Simulation summary

## rhombohedral Ba2Mg3Ga [R-3m]
DFT-HSE06 results
cell volume per atom: 31.4 Å3/atom

## orthorhombic W3MoC4 [Cmm2]
mBEEF results
cell volume per atom: 10.2 Å3/atom

## trigonal K2CuIrH6 [P-3m1], +0.5% biaxial strain in the (0001) plane
PBEsol+SOC results
cell volume per atom: 13.8 Å3/atom

## tetragonal Co2RuSi2 [I4/mmm], -1% biaxial strain in the (001) plane
DFT-HSE06 results
cell volume per atom: 11.8 Å3/atom